crystal; space group; system; theory; remark; result
In at the coincidence boundary between Mo (110) and 3C-SiC (111) terminated by Si; -; most open Mo site, solute density 1/0.84 nm⁻², coincidence cell 6:5, twist 19.5°, ε(SiC) = 2.3%, 0.2%; r2SCAN; "not checked against measurements; an idealized interface, with no sites tried inside the SiC"; energy of the segregated solute minus that of the solute on a substitutional site in bulk Mo -0.05 eV
interstitial nitrogen just below the ruthenium (10-10) surface; -; least strongly bound atom of the N adlayer (4.3 nm⁻², 3 per cell), lowest-energy site at a depth of up to 2.15 Å, other adatoms remaining on the surface; RPBE on rescaled rev-vdW-DF2 geometries; the same calculation in rev-vdW-DF2 missed its lab check on pure metals; energy referenced to nitrogen adsorbed on the surface 1.63 eV
formation of IrOCl(CO)2 and N2 from IrCl(CO)2 and N2O by gas-phase O-atom transfer; -; -; ωB97M-V//ωB97X-D3(BJ); "this method missed its lab check on activation energies; part of the path wasn't followed, so the barrier may be higher; strong spin-orbit coupling is left out; a far lower saddle may exist"; ΔH‡ (298 K, singlet path, vs. separated reactants) 84.7 kJ/mol
Rh; Fm-3m; surface step with line direction [001] on the (110) plane, vicinal (430), 9.3 Å terraces, step height 1 ML, no reconstruction, avg. over Rh sites with CN = 11 for r_cut = 3.20 Å; PBEsol; -; "outward relaxation perpendicular to the vicinal surface relative to the bulk-terminated position 0.03 Å; average change from bulk in the lengths of bonds to neighboring atoms -0.6 %; mean energy of the filled d states (EF set to zero) -3.01 eV"
(Si, C)-codoped rock-salt AlN with 2.08% of the cations replaced by Si and 2.08% of the anions by C; -; σ = 0, single SQS configuration, Al47SiCN47; LDA; not checked against measurements; lattice parameter a 4.012 Å
MoC; P-6m2; Pt-for-Mo substitution (Pt_Mo); optB86b-vdW on r2SCAN geometries; not checked against measurements; dissolution energy of Pt with elemental bulk Pt and Mo as reference states 2.80 eV
hydroxylated wurtzite ZnO(0001) (5.6 bridging OH/nm²); -; "C atom (in C5H14NOSn; bonded to 3 H and C; one of 2 alike) of the adsorbed product of the step O-Sn(iPr)(NMe2)2* + H2O → O-Sn(iPr)(NMe2)(OH)* + HNMe2 (earlier: Sn(iPr)(NMe2)3 binds at O-H and loses NMe2 as HNMe2), 0.92 nm⁻² coverage"; r2SCAN+rVV10; "the slab has an unscreened polarization field; the product may have lower forms"; "shortest C–H bond 1.09 Å; longest C-H bond distance 1.10 Å; C-C bond distance 1.53 Å; height along the surface normal, measured from the adsorbate-free slab's topmost heavy atom 4.0 Å"
zinc-blende ZnS; -; Cu–vacancy defect pair (Cu_Zn–Va_Zn), in the lowest-lying minimum on its diffusion path; r2SCAN; not checked against measurements; "Ω_rel for q = -2 with EF at the valence-band maximum -10.9 Å³; relaxation volume (charge state -2, electron reservoir at the CBM) -29.6 Å³"